Formula; System; Method; Remark; Percentage contribution of tin to the conduction band minimum (CBM) [%]; CB edge exchange splitting (minority spin minus majority spin) [eV]
GaN (space group P63mc) with 1.39% Sn occupancy of the N sites (6.1×10²⁰ Sn atoms per cm³); periodic array of neutral dopants, at the undoped r2SCAN lattice, no spin-orbit coupling; TASK on r2SCAN geometries; not checked against measurements; 0.5; 0.008